Formula, Space group, System, Theory, Remark, Result
Na2Ga2GeO6, "C2/m, #12", "oxygen vacancy (V_O), crystallographic position 8j, x/a = 0.22, y/b = 0.16, z/c = 0.69", r2SCAN with HSE06 band edges, further charges may be stable, "no-phonon line energy for hole trapping by the defect in charge state +1 2.90 eV; structural relaxation energy after a defect of charge +1 captures a hole 1.35 eV; ⟨ħω⟩ (h⁺ capture, initial q = +1) 54 meV; lower bound on the Huang–Rhys factor S for hole capture in charge state +1 24.9; crossing-point barrier for nonradiative multiphonon hole capture by the center in charge state +1 0.44 eV; photoluminescence peak energy for radiative recombination of a valence-band hole with the defect in charge state +1 1.55 eV"
Sr2SmSbO6, P21/c, "O vacancy, site 4e at 0.18 0.03 0.27", r2SCAN with HSE06 band edges, further charges may be stable, FWHM at room temperature of the luminescence from electron capture by a centre of charge +2 0.71 eV
Zr6AuBi (2 1 1) surface, "Pm-3, #200", "outermost layer 2 Zr, subsurface Zr2AuBi", r²SCAN, -, change in distance of the outermost Zr atoms from the slab midplane on relaxation -0.26 Å
NiAs-type titanium monoantimonide (10-12) surface, -, "outermost layer Sb, subsurface 2 Ti", r²SCAN, -, mean tensile surface stress (τ_11 + τ_22)/2 1.0 N/m
ZnAlSbTe, R3m, Sb on Te's site, HSE06, -, (0/−1) level relative to the valence band maximum 0.05 eV; (0/−1) level's depth below the conduction band minimum 2.00 eV
ordered TiGe0.125Si0.875 (0 0 1) surface, "P-1, #2", "outermost layer Ti4GeSi3, subsurface Ti4Si4", r²SCAN, -, workfunction 3.96 eV
CoTc2O8, "P-3m1, #164", -, r2SCAN+U+rVV10, -, magnetic moment at the Co site 2.61 μ_B
TaCr2, P63/mmc, "(10-11) surface, ending in TaCr over Cr", r²SCAN, -, workfunction 4.11 eV
NiPd2Pt2, "I4/mmm, #139", "neutral palladium vacancy (V_Pd), Pd-rich", r²SCAN, -, formation enthalpy 1.29 eV
BeZnSi2P4, "I-4, #82", "substitutional cerium on the zinc site (Ce_Zn), in the growth regime where the defect forms most readily", r2SCAN with HSE06 band edges, -, "formation energy (charge +2, Fermi level at VBM) 2.06 eV; formation energy (charge +1, Fermi level at VBM) 2.17 eV; formation energy (charge 0, Fermi level at VBM) 3.90 eV; formation energy (charge -1, Fermi level at VBM) 5.96 eV; formation energy (charge -2, Fermi level at VBM) 8.39 eV"
zinc tin antimonide (ZnSnSb2), "I-42d, #122", interstitial antimony (Sb_i), r2SCAN+rVV10 with HSE06 band edges, further charges may be stable, number of singly occupied orbitals in the 0 charge state 1; number of singly occupied orbitals in the -1 charge state 0.00
C6H6Cl2KNO3S, P21/c, -, r2SCAN+rVV10, -, "layer height h from lowest to highest nucleus 15.85 Å; center-to-center distance between adjacent layers in the bulk 15.10 Å; d_min (interlayer, atom to atom) 2.50 Å"
SrCa(CO3)2, Pmc21, "O vacancy, site 2b at 0.5 0.15 0.88", DD-RSH-CAM, -, (−1/−2) level relative to the valence band maximum 8.87 eV; (−1/−2) level's depth below the conduction band minimum 0.57 eV
BaMgTe2O7, "Ama2, #40", "substitutional nitrogen on the oxygen site (N_O), 4b site (0.25, 0.49, 0.96)", r2SCAN with HSE06 band edges, -, number of singly occupied orbitals in the +3 charge state 0.00; number of singly occupied orbitals in the +2 charge state 1; number of singly occupied orbitals in the +1 charge state 0.00; number of singly occupied orbitals in the 0 charge state 1; number of singly occupied orbitals in the -1 charge state 0.00
CaGa2Al2 (1 0 1) surface, "I4/mmm, #139", "outermost layer a half layer of Ca, subsurface Al", r²SCAN, -, surface energy per unit area 0.88 J/m2
Ba2ZnO3, "C2/c, #15", "neutral zinc vacancy (V_Zn), Zn-rich", r²SCAN, -, formation enthalpy 5.27 eV
zircon-type ytterbium orthovanadate (1 1 0) surface, -, "outermost layer 2 O, subsurface YbV", r²SCAN, -, change in distance of the outermost O atoms from the slab midplane on relaxation 0.05 Å
Mg6SeS5 (1 1 1) surface, "C2/m, #12", "outermost layer Mg2S2, subsurface Mg2SeS, from the bulk band edges", r²SCAN, -, E_vac − E_CBM 2.37 eV
Ba4B2ON4, "Cmce, #64", nitrogen-on-oxygen antisite (N_O), DD-RSH-CAM, -, (+1/0) level relative to the valence band maximum 1.38 eV; (+1/0) level's depth below the conduction band minimum 3.52 eV; (0/−1) level relative to the valence band maximum 2.60 eV; (0/−1) level's depth below the conduction band minimum 2.30 eV
La4ZnIn3 (1 0 0) surface, "P4/mmm, #123", "outermost layer 2 In (out of ZnIn3), subsurface 4 La and, on the other side, outermost layer ZnIn (out of ZnIn3), subsurface 4 La", r²SCAN, -, mean E_surf 1.07 J/m2; mean tensile surface stress averaged over in-plane directions 0.5 N/m
AlTaO4, C2/m, interstitial H, DD-RSH-CAM, -, (+1/−1) level relative to the valence band maximum 5.72 eV; (+1/−1) level's depth below the conduction band minimum 1.75 eV
Ca2HfSnN4 (1 0 -1) surface, "P2/m, #10", "outermost layer N, subsurface CaSn, from the bulk band edges", r²SCAN, -, ionization potential (IP) 3.88 eV
monoclinic ZrO2, P21/c, Ga on Zr's site next to La on Zr's site, r²SCAN, -, "E_bind (Ga_Zr^{-1} + La_Zr^{-1} -> (Ga_Zr-La_Zr)^{-2}, positive if bound) 0.33 eV"
ordered Hf0.5Zr0.5O2, "Pc, #7", "substitutional aluminum on the zirconium site neighboring substitutional gallium on the hafnium site (Al_Zr–Ga_Hf), alloy in an ordered configuration", PBE0, the host may rearrange around Al_Zr–Ga_Hf(+1); the host may rearrange around Ga_Hf(+1), "E_bind (Al_Zr^{0} + Ga_Hf^{+1} -> (Al_Zr-Ga_Hf)^{+1}, positive if bound) 1.31 eV"